First-principles data

Q: What does DFT (r2SCAN) give for rock-salt scandium phosphide?
A: The electron-phonon coupling constant λ is 0.102 and the electrons' mean free path at 300 K is 33.77 nm.